DFT results

Compound & System & Theory & Remark & Result \\
\hline
cluster of 4 Ru atoms on the clean (100) surface of distorted cubic TaN & most stable 3D or vertical isomer & DFT-PBEsol & a soft, vacancy-free slab, unlike the real crystal & shortest Ru-Ru distance in the cluster 2.37 angstrom; shortest bond length to surface N 1.96 angstrom; Σq_Bader over the cluster atoms -1.04 e; sum of the Hirshfeld spin moments of the cluster atoms 0.0 Bohr magnetons; adhesion energy of the cluster to the support, without cluster relaxation energy (positive = attractive) 11.53 eV \\
a 4-atom Ru cluster on bare TiN(100) & lowest heaped or upright form & r2SCAN+rVV10 & - & shortest Ru-Ru distance in the cluster 2.39 angstrom; shortest bond length to surface N 1.95 angstrom; Σq_Bader over the cluster atoms -0.94 e; sum of the Hirshfeld spin moments of the cluster atoms 4.2 Bohr magnetons; adhesion energy of the cluster to the support, without cluster relaxation energy (positive = attractive) 8.53 eV \\
Ru_5 cluster on the clean GaN(10-10) surface & most stable 3D or vertical isomer & r2SCAN+rVV10 & - & shortest Ru-Ru distance in the cluster 2.23 angstrom; shortest bond length to surface N 2.23 angstrom; Σq_Bader over the cluster atoms 0.42 e; sum of the Hirshfeld spin moments of the cluster atoms 5.9 Bohr magnetons; adhesion energy of the cluster to the support, without cluster relaxation energy (positive = attractive) 8.47 eV \\
a 2-atom Ru cluster on bare β-Mo2N(001) & lowest flat-lying form & DFT-PBEsol & - & shortest Ru-Ru distance in the cluster 2.46 angstrom; shortest bond length to surface N 1.93 angstrom; Σq_Bader over the cluster atoms -0.60 e; sum of the Hirshfeld spin moments of the cluster atoms 0.0 Bohr magnetons; adhesion energy of the cluster to the support, without cluster relaxation energy (positive = attractive) 8.60 eV \\
Ru_6/Gr & lowest-energy flat-lying configuration & r2SCAN+rVV10 & - & shortest Ru-Ru distance in the cluster 2.30 angstrom; shortest bond length to surface C 2.10 angstrom; Σq_Bader over the cluster atoms 1.13 e; sum of the Hirshfeld spin moments of the cluster atoms 5.9 Bohr magnetons; adhesion energy of the cluster to the support, without cluster relaxation energy (positive = attractive) 2.90 eV \\
a 5-atom Ru cluster on bare tetragonal W2N(001), of the β-Mo2N type & lowest heaped or upright form & DFT-PBEsol & the surface is metastable, as it has a lower form & shortest Ru-Ru distance in the cluster 2.40 angstrom; shortest bond length to surface N 2.02 angstrom; Σq_Bader over the cluster atoms -0.98 e; sum of the Hirshfeld spin moments of the cluster atoms 0.0 Bohr magnetons; adhesion energy of the cluster to the support, without cluster relaxation energy (positive = attractive) 16.28 eV \\
a 5-atom Ru cluster on hydroxylated α-Al2O3(0001), with 15.3 bridging OH per nm² & lowest flat-lying form & r2SCAN+rVV10 & the flat form isn't level & shortest Ru-Ru distance in the cluster 2.25 angstrom; shortest bond length to surface O 2.28 angstrom; Σq_Bader over the cluster atoms 0.08 e; sum of the Hirshfeld spin moments of the cluster atoms 0.3 Bohr magnetons; adhesion energy of the cluster to the support, without cluster relaxation energy (positive = attractive) 2.64 eV \\
3-atom Ru cluster on β-Si3N4(0001) with 6.0 Si-H and 6.0 NH per nm² & energetically lowest form found, including reactive binding to the surface & r2SCAN+rVV10 & it reacts with the surface, and a lower structure may well be missing & shortest Ru-Ru distance in the cluster 2.43 angstrom; shortest bond length to surface H 1.65 angstrom; Σq_Bader over the cluster atoms 0.51 e; sum of the Hirshfeld spin moments of the cluster atoms 5.5 Bohr magnetons; adhesion energy of the cluster to the support, without cluster relaxation energy (positive = attractive) 5.68 eV \\
3-atom Ru cluster adsorbed on H-passivated Si(100)-2×1, one H bonded to every dimer atom & energetically lowest form found, including reactive binding to the surface & r2SCAN+rVV10 & an atom lies within the surface; it reacts with the surface, and a lower structure may well be missing & shortest Ru-Ru distance in the cluster 2.85 angstrom; shortest bond length to surface H 1.81 angstrom; Σq_Bader over the cluster atoms -2.38 e; sum of the Hirshfeld spin moments of the cluster atoms 0.3 Bohr magnetons; adhesion energy of the cluster to the support, without cluster relaxation energy (positive = attractive) 12.23 eV \\
a 4-atom Ru cluster on monolayer h-BN & lowest heaped or upright form & r2SCAN+rVV10 & - & shortest Ru-Ru distance in the cluster 2.26 angstrom; shortest bond length to surface N 2.21 angstrom; Σq_Bader over the cluster atoms 0.31 e; sum of the Hirshfeld spin moments of the cluster atoms 3.9 Bohr magnetons; adhesion energy of the cluster to the support, without cluster relaxation energy (positive = attractive) 2.08 eV \\
3-atom Ru nanocluster on a single-layer 1T-SnS2 nanosheet & lowest-energy flat-lying configuration & r2SCAN+rVV10 & its magnetic state differs between methods; the flat form isn't level & shortest Ru-Ru distance in the cluster 2.41 angstrom; shortest bond length to surface S 2.17 angstrom; Σq_Bader over the cluster atoms 0.98 e; sum of the Hirshfeld spin moments of the cluster atoms 3.3 Bohr magnetons; adhesion energy of the cluster to the support, without cluster relaxation energy (positive = attractive) 8.11 eV \\
2-atom Ru cluster on the Ta(110) surface & lowest-energy flat-lying configuration & r2SCAN+rVV10 & - & shortest Ru-Ru distance in the cluster 3.18 angstrom; shortest bond length to surface Ta 2.41 angstrom; Σq_Bader over the cluster atoms -1.83 e; sum of the Hirshfeld spin moments of the cluster atoms 0.0 Bohr magnetons; adhesion energy of the cluster to the support, without cluster relaxation energy (positive = attractive) 12.47 eV \\